Task: estimate the r2SCAN with half a core hole result for an O atom (neighbours Ga at 1.86 Å (which has 5 O), In at 2.03 Å (5 O), In at 2.20 Å (6 O)) in amorphous InGaZnO_x (In/Ga/Zn molar ratio 1/3/2) (pristine, quenched model 5, 1 eV broadening, energies calibrated against the measured ZnO peak) (remark: not checked against measurements; a learned potential made the glass).
Answer: O K-edge absorption intensity at the top of peak 1 of 4 (as a cross section) 0.91 Mb, maximum cross-section σ_max of O K-edge absorption peak 2 of 4 1.02 Mb, peak absorption cross section σ_peak at the oxygen K edge (3rd peak out of 4) 0.72 Mb and O K-edge NEXAFS peak height (absolute cross section, 4th of 4 peaks) 0.58 Mb

Q: What does LAK with a full core hole on r2SCAN geometries give for an O atom (neighbours Zn at 1.89 Å (which has 4 O), In at 2.06 Å (4 O), In at 2.30 Å (6 O), Zn at 2.43 Å (5 O)) in a-InZnO (In:Zn = 1:3) (pristine, quenched model 7, 1 eV broadening, energies calibrated against the measured ZnO peak) (remark: not checked against measurements; a learned potential made the glass)?
A: The O K-edge absorption intensity at the top of peak 1 of 4 (as a cross section) is 0.93 Mb, the maximum cross-section σ_max of O K-edge absorption peak 2 of 4 is 0.63 Mb, the peak absorption cross section σ_peak at the oxygen K edge (3rd peak out of 4) is 0.43 Mb and the O K-edge NEXAFS peak height (absolute cross section, 4th of 4 peaks) is 0.40 Mb.

Task: estimate the r2SCAN with a full core hole result for an O atom (neighbours Ga at 1.88 Å (which has 3 O), In at 2.07 Å (5 O), In at 2.10 Å (6 O); 2.94 Å from the defect) at an O vacancy (charge 0; the missing O was bonded to 2 In, 1 Ga and 1 Zn; nearest metals Ga at 1.4 Å, In at 2.0 Å, In at 2.2 Å, Zn at 2.6 Å and Ga at 3.2 Å) in amorphous InGaZnO_x (In/Ga/Zn molar ratio 3/1/1) (1 eV broadening applied, energy calibrant: measured ZnO peak) (remark: not checked against measurements; a learned potential made the glass; it may ionize in a larger cell).
Answer: O K-edge absorption intensity at the top of peak 1 of 2 (as a cross section) 0.82 Mb and maximum cross-section σ_max of O K-edge absorption peak 2 of 2 0.93 Mb

Q: What does r2SCAN with half a core hole give for an O atom (neighbours Ga at 1.94 Å (which has 5 O), Zn at 2.09 Å (4 O), In at 2.23 Å (6 O), In at 2.38 Å (6 O)) in amorphous InGaZnO_x (In/Ga/Zn molar ratio 1/2/1) (pristine, quenched model 7, 1 eV broadening, energies calibrated against the measured ZnO peak) (remark: not checked against measurements; a learned potential made the glass)?
A: The O K-edge absorption intensity at the top of peak 1 of 3 (as a cross section) is 1.09 Mb, the maximum cross-section σ_max of O K-edge absorption peak 2 of 3 is 0.86 Mb and the peak absorption cross section σ_peak at the oxygen K edge (3rd peak out of 3) is 1.14 Mb.

Task: estimate the r2SCAN with half a core hole result for an O atom (neighbours Ga at 1.83 Å (which has 4 O), Ga at 1.92 Å (5 O), In at 2.40 Å (6 O)) in amorphous In-Ga-Zn oxide (In:Ga:Zn = 2:3:1) (defect-free, quenched sample 4, 1 eV broadening, energy scale calibrated to ZnO's measured peak) (remark: not checked against measurements; a learned potential made the glass).
Answer: O K-edge absorption intensity at the top of peak 1 of 4 (as a cross section) 0.99 Mb, maximum cross-section σ_max of O K-edge absorption peak 2 of 4 1.01 Mb, peak absorption cross section σ_peak at the oxygen K edge (3rd peak out of 4) 0.87 Mb and O K-edge NEXAFS peak height (absolute cross section, 4th of 4 peaks) 0.44 Mb

Task: estimate the r2SCAN with half a core hole result for an O atom (neighbours Ga at 1.85 Å (which has 4 O), Ga at 1.85 Å (4 O), Zn at 2.21 Å (4 O), Zn at 2.36 Å (5 O)) in amorphous Ga-Zn oxide (Ga:Zn = 1:1) (defect-free, quenched sample 4, 1 eV broadening, energy scale calibrated to ZnO's measured peak) (remark: not checked against measurements; a learned potential made the glass).
Answer: O K-edge absorption intensity at the top of peak 1 of 4 (as a cross section) 0.99 Mb, maximum cross-section σ_max of O K-edge absorption peak 2 of 4 1.05 Mb, peak absorption cross section σ_peak at the oxygen K edge (3rd peak out of 4) 0.89 Mb and O K-edge NEXAFS peak height (absolute cross section, 4th of 4 peaks) 0.53 Mb

Q: What does r2SCAN with half a core hole give for an O atom (neighbours Zn at 1.99 Å (which has 4 O), In at 2.14 Å (5 O), In at 2.23 Å (6 O), In at 2.34 Å (6 O)) in amorphous In-Ga-Zn oxide (In:Ga:Zn = 4:1:1) (defect-free, quenched sample 6, 1 eV broadening, energy scale calibrated to ZnO's measured peak) (remark: not checked against measurements; a learned potential made the glass)?
A: The O K-edge absorption intensity at the top of peak 1 of 4 (as a cross section) is 0.93 Mb, the maximum cross-section σ_max of O K-edge absorption peak 2 of 4 is 1.20 Mb, the peak absorption cross section σ_peak at the oxygen K edge (3rd peak out of 4) is 0.90 Mb and the O K-edge NEXAFS peak height (absolute cross section, 4th of 4 peaks) is 0.40 Mb.

Q: What does r2SCAN with a full core hole give for an O atom (neighbours In at 2.10 Å (which has 6 O), In at 2.11 Å (6 O), In at 2.23 Å (6 O), In at 2.32 Å (6 O)) in amorphous In2O3 (defect-free, quenched sample 5, 1 eV broadening, energy scale calibrated to ZnO's measured peak) (remark: not checked against measurements; a learned potential made the glass)?
A: The O K-edge absorption intensity at the top of peak 1 of 2 (as a cross section) is 0.89 Mb and the maximum cross-section σ_max of O K-edge absorption peak 2 of 2 is 0.98 Mb.

Task: estimate the r2SCAN with a full core hole result for an O atom (neighbours Ga at 1.80 Å (which has 4 O), Zn at 1.88 Å (4 O), Zn at 1.95 Å (5 O)) in low-density a-InGaZnO4 model with ρ = 5.53 g·cm⁻³ (pristine, quenched model 5, 1 eV broadening, energies calibrated against the measured ZnO peak) (remark: not checked against measurements; a learned potential made the glass).
Answer: O K-edge absorption intensity at the top of peak 1 of 2 (as a cross section) 1.22 Mb and maximum cross-section σ_max of O K-edge absorption peak 2 of 2 0.77 Mb

Q: What does LAK with a full core hole on r2SCAN geometries give for an O atom (neighbours Ga at 1.82 Å (which has 4 O), Ga at 1.94 Å (5 O), Ga at 1.96 Å (5 O); 2.17 Å from the defect) at an O vacancy (charge +2; the missing O was bonded to 2 In and 1 Ga; nearest metals Ga at 2.1 Å, In at 2.2 Å, In at 2.4 Å, Ga at 2.9 Å and Ga at 3.4 Å) in a-InGaO (In:Ga = 1:2) (1 eV broadening applied, energy calibrant: measured ZnO peak) (remark: not checked against measurements; a learned potential made the glass)?
A: The O K-edge absorption intensity at the top of peak 1 of 3 (as a cross section) is 1.31 Mb, the maximum cross-section σ_max of O K-edge absorption peak 2 of 3 is 0.55 Mb and the peak absorption cross section σ_peak at the oxygen K edge (3rd peak out of 3) is 0.42 Mb.

Q: What does LAK with a full core hole on r2SCAN geometries give for an O atom (neighbours Ga at 1.89 Å (which has 3 O), In at 2.14 Å (5 O), In at 2.29 Å (5 O), In at 2.29 Å (6 O); 2.27 Å from the defect) at an O vacancy (charge 0; the missing O was bonded to 2 In and 1 Ga; nearest metals Ga at 1.5 Å, In at 1.6 Å, In at 2.3 Å, In at 3.2 Å and In at 3.5 Å) in amorphous In-Ga-Zn oxide (In:Ga:Zn = 10:1:1) (1 eV broadening, energy scale calibrated to ZnO's measured peak) (remark: not checked against measurements; a learned potential made the glass)?
A: The O K-edge absorption intensity at the top of peak 1 of 3 (as a cross section) is 0.98 Mb, the maximum cross-section σ_max of O K-edge absorption peak 2 of 3 is 0.53 Mb and the peak absorption cross section σ_peak at the oxygen K edge (3rd peak out of 3) is 0.41 Mb.

Task: estimate the LAK with a full core hole on r2SCAN geometries result for an O atom (of a hydroxyl; neighbours In at 2.09 Å (which has 5 O), In at 2.28 Å (6 O); H at 0.977 Å; 0.98 Å from the defect) at interstitial H (charge +1; as a hydroxyl; nearest metals In at 2.4 Å, In at 2.6 Å, Ga at 2.7 Å, In at 3.1 Å and In at 3.3 Å) in amorphous InGaZnO_x (In/Ga/Zn molar ratio 2/2/1) (1 eV broadening applied, energy calibrant: measured ZnO peak) (remark: not checked against measurements; a learned potential made the glass; includes a lasting rearrangement of the glass).
Answer: O K-edge absorption intensity at the top of peak 1 of 3 (as a cross section) 0.89 Mb, maximum cross-section σ_max of O K-edge absorption peak 2 of 3 0.98 Mb and peak absorption cross section σ_peak at the oxygen K edge (3rd peak out of 3) 0.48 Mb